With SevenNet-l3i5 (machine-learned potential), we obtain for CrRu2In (space group R-3m) (remark: not the ground state) a volume of 15.1 Å³ per atom.
Calculations on CaPdAg4 (space group F-43m) with DFT-LDA yield a volume of 17.9 Å³ per atom.